DFT results

formula	symmetry	system	method	typical nearest-neighbor distance d(Si–Si) [Å]	typical distance d(Si–Cu) to the closest Cu atom [Å]	typical distance d(Si–Al) to the closest Al atom [Å]	typical nearest-neighbor distance d(Cu–Cu) [Å]	typical distance d(Cu–Al) to the closest Al atom [Å]	typical nearest-neighbor distance d(Al–Al) [Å]
CuAl₂	I4/mcm, No. 140	silicon atoms randomly occupying aluminum lattice sites, 18% of Al sites, equivalent to 11.9 per 100 total lattice sites	PBEsol	3.14	2.48	2.58	2.41	2.52	2.70